Computed values

RPBE//rev-vdW-DF2 run on the reaction MoO2(acac)2* → MoO2(CH3C(O)CHC(CH2)O)(acac)* + H* on Mo(321) precovered with 5.4 CO per nm², 1.67 nm² cell, acac: acetylacetonate (remark: the surface itself rearranges; the layer rearranges into a higher form than its reference, and a lower one may exist; the clean surface was searched harder than the layer; it binds differently on the clean surface) finished: energy of the transition state less that on the clean surface, both relative to the gas = 3.04 eV
rev-vdW-DF2 run on (CH3)2NNH2* → N(CH3)2* + NH2* on NH/Ir(111) (NH precoverage = 7.8 nm⁻²), 1.03 nm² cell (remark: this method missed its lab check on clean surfaces' barriers; the layer has a lower arrangement that the search missed; it binds differently on the clean surface) finished: energy of the transition state less that on the clean surface, both relative to the gas = 1.59 eV
r2SCAN+rVV10//rev-vdW-DF2 run on decomposition of SiH3Cl* to SiH2Cl* + H* over silicon-terminated CoSi2(111) with preadsorbed cobalt (5.4 atoms/nm²), 1.12 nm² cell (remark: the same calculation in rev-vdW-DF2 missed its lab check on clean surfaces' barriers; may include the slab's own magnetism; it binds differently on the clean surface; DFT didn't follow the whole path; the clean surface's value is doubtful) finished: energy of the transition state less that on the clean surface, both relative to the gas = -2.35 eV
rev-vdW-DF2 run on decomposition of SiHCl3* to SiCl3* + H* over silicon-terminated Mo3Si(110) with preadsorbed bromine (7.4 atoms/nm²), 1.35 nm² cell (remark: this method missed its lab check on clean surfaces' barriers; the layer rearranges into a higher form than its reference, and a lower one may exist; DFT didn't follow the whole path; it binds differently on the clean surface; the clean surface's value is doubtful) finished: energy of the transition state less that on the clean surface, both relative to the gas = 1.49 eV
RPBE//rev-vdW-DF2 run on the reaction Cu(dmap)2* → Cu(CH3N(CH3)CH2CH(CH2)O)(dmap)* + H* on Al-terminated θ-CuAl2(001) precovered with 15.9 Al per nm², 1.83 nm² cell, dmap: 1-dimethylamino-2-propoxide (remark: the surface itself rearranges; the clean surface was searched harder than the layer; only an estimate, as no saddle converged; it binds differently on the clean surface) finished: energy of the transition state less that on the clean surface, both relative to the gas = 0.79 eV
rev-vdW-DF2 run on decomposition of surface-bound RhF6 to surface-bound RhF5 and F on Rh(111) already carrying 9.9 F adatoms per nm², 1.01 nm² cell (remark: this method missed its lab check on clean surfaces' barriers; it binds differently on the clean surface) finished: energy of the transition state less that on the clean surface, both relative to the gas = 2.54 eV
optB88-vdW//rev-vdW-DF2 run on reaction Ru(Me-amd)2(CO)2* + O* → Ru(CH3NC(CH3)NCH2)(Me-amd)(CO)2* + OH* on Ru(0001) precovered with 5.0 O per nm², 1.59 nm² cell, Me-amd: N,N'-dimethylacetamidinate (remark: the same calculation in rev-vdW-DF2 missed its lab check on clean surfaces' barriers; the clean surface was searched harder than the layer; the clean surface's cell may differ in width) finished: energy of the transition state less that on the clean surface, both relative to the gas = 1.50 eV
r2SCAN+rVV10//rev-vdW-DF2 run on transfer of one hydrogen atom from AlH(CH3)2* to the surface, leaving Al(CH3)2*, on Br-modified Al3Sc(111) (Al/Sc-terminated, 8.6 preadsorbed Br/nm²), 1.16 nm² cell (remark: the same calculation in rev-vdW-DF2 missed its lab check on clean surfaces' barriers; the saddle has no imaginary mode on a rigid slab; it binds differently on the clean surface) finished: energy of the transition state less that on the clean surface, both relative to the gas = 0.88 eV